Simulation summary

Calculations on Sr2GaTaO6 (strontium gallium tantalate) [I4/m, tetragonal] with DD-r2SCANH with spin-orbit coupling yield a calculated band gap of 6.60 eV. Calculations on Li2BeF4 (dilithium tetrafluoroberyllate) [Cmcm, orthorhombic] with HSE06 yield a calculated band gap of 10.34 eV. Calculations on rubidium uranium selenide (Rb2USe4) [I4/mmm, tetragonal] with HSE06 yield a calculated band gap of 0.91 eV. With HSE06, we obtain for ordered NbI3.25Br0.75 [P1, triclinic] a calculated band gap of 1.25 eV. With r²SCAN, we obtain for FeK4Te3O12 [R-3m, rhombohedral] a calculated band gap of 0.98 eV. Calculations on Na2LiScO2(N3)2 [Cm] with r2SCANh yield a calculated band gap of 4.23 eV. Calculations on frankdicksonite (barium difluoride) with DD-RSH-CAM with spin-orbit coupling yield a calculated band gap of 12.42 eV. Experimentally, it has a band gap of 10.5 eV. With PBE, we obtain for SrFe2O6 [P-31m] a calculated band gap of 0.80 eV.